Simulation summary

compound & symmetry & functional & remark & result \\
\hline
BeCa$_{3}$N$_{2}$O & P4/mmm & mTASK & - & hole mass (harmonic mean over directions) 0.800 m_e \\
Br$_{6}$In$_{2}$LaNa & R3 & DFT (PBEsol) & - & hole mass (harmonic mean over directions) 2.606 m_e; shear modulus (Hill average) 3.85 GPa; Young's modulus (Hill average) 10.62 GPa; elastic constant C11 24.15 GPa; elastic constant C12 18.04 GPa \\
Ba$_{2}$Cu$_{2}$SSe$_{2}$ & C2/m & HLE17 & doubtful & hole mass (harmonic mean over directions) 0.809 m_e \\
CoPtBr6 & R-3 & r2SCAN meta-GGA & - & hole mass (harmonic mean over directions) 1.850 m_e; largest spin moment on one atom 2.534 μB \\
ordered Cs$_{2}$Te$_{0.5}$Se$_{0.5}$ & P4/mmm & PBEsol+D3(BJ)-ATM & doubtful & hole mass (harmonic mean over directions) 1.726 m_e \\
K2Zn2STe2 & C2/m & DFT (PBEsol) & - & hole mass (harmonic mean over directions) 0.437 m_e; shear modulus (Hill average) 11.28 GPa; Young's modulus (Hill average) 29.05 GPa; highest zone-centre vibration of the computed cell 355.6 cm⁻¹; Poisson's ratio (Hill average) 0.288; longitudinal speed of sound in a polycrystal 3.052 km/s \\
HgO$_{4}$Rh$_{2}$ & Fd$\bar{3}$m & r2SCAN meta-GGA & - & hole mass (harmonic mean over directions) 1.302 m_e \\
ordered In$_{0.2}$Al$_{0.8}$Sb$_{0.2}$P$_{0.8}$ & Cm & DFT (PBEsol) & - & hole mass (harmonic mean over directions) 0.329 m_e; shear modulus (Hill average) 38.63 GPa; Young's modulus (Hill average) 98.83 GPa; highest zone-centre vibration of the computed cell 435.4 cm⁻¹; energy of mixing from InAl4Sb5 and InAl4P5 in the Cm structure 34.31 meV/atom; Poisson's ratio (Hill average) 0.279 \\
ordered Rb$_{1.25}$Li$_{0.75}$O & P$\bar{4}$3m & DFT (PBEsol) & - & hole mass (harmonic mean over directions) 4.188 m_e; highest zone-centre vibration of the computed cell 372.9 cm⁻¹ \\
AuPSr$_{2}$ & Fm$\bar{3}$m & TM & - & hole mass (harmonic mean over directions) 0.165 m_e \\
Ba$_{2}$F$_{2}$Se & I4/mmm & DFT-LDA & doubtful & hole mass (harmonic mean over directions) 1.001 m_e \\
LaLiNaScTe$_{4}$ & P2/m & DFT (PBEsol) & - & hole mass (harmonic mean over directions) 0.368 m_e; shear modulus (Hill average) 19.55 GPa; Young's modulus (Hill average) 49.15 GPa; highest zone-centre vibration of the computed cell 232.8 cm⁻¹; energy of mixing from Li2LaScTe4 and Na2LaScTe4 in the P2/m structure -9.193 meV/atom; Poisson's ratio (Hill average) 0.257 \\
In3GaP2Sb2 & Cm & HSE06 hybrid DFT & doubtful: the gap is so narrow that the bands may be inverted & hole mass (harmonic mean over directions) 0.091 m_e \\
CdLiRbSe$_{2}$ & I$\bar{4}$m2 & DFT-LDA & - & hole mass (harmonic mean over directions) 0.391 m_e \\
Au2CdSiSeTe3 & Cm & r²SCAN+rVV10+SOC & - & hole mass (harmonic mean over directions) 0.143 m_e \\
ordered Mg$_{0.5}$Zn$_{1.5}$OS & C2 & DFT-LDA & - & hole mass (harmonic mean over directions) 0.489 m_e; energy of mixing from Zn2OS and Mg2OS in the I-42d structure -1.506 meV/atom \\
FrAu3S2 & P-3m1 & SCAN+rVV10 & - & hole mass (harmonic mean over directions) 0.565 m_e \\
SrMgO4 & C2 & WC & - & hole mass (harmonic mean over directions) 1.808 m_e \\
ordered CdS$_{0.25}$Se$_{0.25}$Te$_{0.5}$ & Amm2 & mBEEF & - & hole mass (harmonic mean over directions) 0.253 m_e \\
In2Al4P3As3 & P3m1 & mBEEF & - & hole mass (harmonic mean over directions) 0.341 m_e \\
Al$_{3}$BrHg$_{3}$I$_{2}$S$_{3}$ & P31m & r2SCAN meta-GGA & - & hole mass (harmonic mean over directions) 0.708 m_e; shear modulus (Hill average) 9.96 GPa; Young's modulus (Hill average) 25.35 GPa; highest zone-centre vibration of the computed cell 478.2 cm⁻¹; energy of mixing from HgAlSBr and HgAlSI in the P3m1 structure -4.647 meV/atom; Poisson's ratio (Hill average) 0.273 \\
sodium zinc arsenate & I-4, No. 82 & WC & doubtful & hole mass (harmonic mean over directions) 6.364 m_e \\
K4Pd2S5O & Cm & r2SCAN meta-GGA & - & hole mass (harmonic mean over directions) 1.849 m_e; highest zone-centre vibration of the computed cell 369.1 cm⁻¹; energy of mixing from K2PdO3 and K2PdS3 in the C2/m structure 36.57 meV/atom \\
ordered ZnSe$_{0.8}$Te$_{0.2}$ & Imm2 & DFT-LDA & - & hole mass (harmonic mean over directions) 0.217 m_e \\
Y2Au2SO3 & Pm & DFT (PBEsol) & doubtful & hole mass (harmonic mean over directions) 1.437 m_e \\
BInN$_{2}$ & P$\bar{4}$m2 & WC & - & hole mass (harmonic mean over directions) 0.289 m_e \\
ordered CdS$_{0.2}$Se$_{0.8}$ & I$\bar{4}$ & BEEF-vdW & - & hole mass (harmonic mean over directions) 0.179 m_e \\
BrPZn$_{2}$ & I$\bar{4}$2d & r²SCAN+D3(BJ)-ATM & doubtful & hole mass (harmonic mean over directions) 0.723 m_e \\
LiAgHgSiSe3Te & P1 & N12 & - & hole mass (harmonic mean over directions) 0.860 m_e \\
ordered YSc$_{0.5}$Ga$_{0.5}$N$_{2}$ & Pmmm & DFT-LDA & - & hole mass (harmonic mean over directions) 0.308 m_e \\
BrLi$_{2}$N$_{3}$ & P4/mbm & r2SCAN meta-GGA & doubtful & hole mass (harmonic mean over directions) 0.950 m_e \\
ordered Ga$_{0.25}$Sc$_{0.5}$Al$_{0.25}$N & Pmmm & r2SCAN meta-GGA & - & hole mass (harmonic mean over directions) 0.329 m_e \\